We ran r²SCAN+U on CrPaGe₂O₈ in I4̄m2 and found that its enthalpy of formation is -2.39 eV/atom. When Cr₂Co₅Ir in Amm2 is calculated with r2SCAN, the enthalpy of formation is 0.05 eV/atom. We ran r²SCAN+rVV10 on C13H12N2O4 in P21 and found that its enthalpy of formation is -0.22 eV/atom. When SrNbO3 in Imma is calculated with r2SCAN, the enthalpy of formation is -3.09 eV/atom. When TaVRh₂ in P4/mmm is calculated with r2SCAN, the enthalpy of formation is -0.49 eV/atom. When PtAg₃ in P6̄m2 is calculated with r2SCAN, the enthalpy of formation is -0.03 eV/atom. When Ca6MgAl2 in Immm is calculated with r2SCAN, the enthalpy of formation is -0.13 eV/atom. When ZnVP₂O₇ in P1̄ is calculated with r²SCAN+U, the enthalpy of formation is -2.37 eV/atom. When RbK₂LiCl₄ in Cmcm is calculated with r²SCAN+rVV10, the enthalpy of formation is -2.22 eV/atom. When MgNiSiO4 in Pnma is calculated with r²SCAN+U, the enthalpy of formation is -2.62 eV/atom. When CuSbTe in Pnma is calculated with r²SCAN+rVV10, the enthalpy of formation is -0.05 eV/atom. We ran r2SCAN on La₄Pt₅Au₂ in P2/m and found that its enthalpy of formation is -1.10 eV/atom. When AgMnV₂O₇ in C2 is calculated with r²SCAN+U, the enthalpy of formation is -1.99 eV/atom. We ran r²SCAN+rVV10 on C7H7BrO2 in P21 and found that its enthalpy of formation is -0.21 eV/atom. When CaVSbO₆ in P3̄1c is calculated with r2SCAN, the enthalpy of formation is -2.36 eV/atom. When VRhPt₄ in Cmc2₁ is calculated with r2SCAN, the enthalpy of formation is -0.38 eV/atom. We ran r²SCAN+U+rVV10 on CdMnIn₂Cl₆ in R3̄ and found that its enthalpy of formation is -1.26 eV/atom. When C₁₆H₁₇BrN₂O₄ in P1̄ is calculated with r²SCAN+rVV10, the enthalpy of formation is -0.21 eV/atom. When Zr₃Pt₄Sb₄ in I4̄2m is calculated with r2SCAN, the enthalpy of formation is -1.02 eV/atom. When Ba₂Ni₅Sn₄ in C2/m is calculated with r2SCAN, the enthalpy of formation is -0.34 eV/atom. When Cs₂SeI in I4/mmm is calculated with r²SCAN+rVV10, the enthalpy of formation is -1.44 eV/atom. We ran r²SCAN+rVV10 on BaNiBi₂ in Cmcm and found that its enthalpy of formation is -0.56 eV/atom. When BiGaRuO₆ in P4₂nm is calculated with r2SCAN, the enthalpy of formation is -1.33 eV/atom. When ZrCo₄Sn in F4̄3m is calculated with r2SCAN, the enthalpy of formation is -0.16 eV/atom.